* Ti3RhIr2Bi3 in Imm2: HSE06 computed bandgap 1.5 eV
* BiReO4 in Cmcm: r2SCAN computed bandgap 0.0 eV
* triclinic Y₂Cr₃O₁₂ in P1, triclinic: r2SCAN+U computed bandgap 2.8 eV
* orthorhombic Li₂S₃ in Cmcm, orthorhombic: r2SCAN+rVV10 computed bandgap 1.5 eV
* trigonal MgZn₂P₂ in P-3m1, trigonal: HSE06 computed bandgap 1.3 eV
* Na4P2S7 in Fmm2: r2SCAN+rVV10 computed bandgap 2.7 eV
* Cs3Au3As2 in R-3m: HSE06 computed bandgap 1.9 eV
* Ca2IrH5 in P4/nmm: HSE06 computed bandgap 1.6 eV
* monoclinic Na₂PO₃ in C2/m, monoclinic: r2SCAN computed bandgap 5.2 eV
* orthorhombic Cs₂AgAuO₂ in Imm2, orthorhombic: HSE06 computed bandgap 2.6 eV
* orthorhombic CsAuAs in Cmce, orthorhombic: r2SCAN computed bandgap 0.8 eV
* hexagonal Nb₃BeB₅ in P-62m, hexagonal: PBE computed bandgap 0.0 eV